First-principles data

We ran HSE06 ΔSCF on r2SCAN+rVV10 geometries on an O atom (in C9H17N2O3Zr; bonded to H and O; accepting an H bond from O, donating an H bond to O) of the adsorbed product of the step O-Zr(C5H5)(NMe2)2* + O3 → O-Zr(C5H5)(NMe2)(NMeCH2-OOOH)* (earlier: ZrCp(NMe2)3 binds at O-H and loses NMe2 as HNMe2) on hydroxylated α-cristobalite SiO2(101) (single silanols, 4.9 OH/nm²) (coverage 0.61 per nm²) (remark: its lab check passed, but had no case like this; the product may have lower forms; less sure, as electrons probably drifted into a level that the hole pulls down) and found that its O 1s XPS binding energy referred to the vacuum level of the surface before adsorption and calibrated to a single measured peak is 539.25 eV and its EB(O 1s) − EB(substrate O 1s) is 1.30 eV.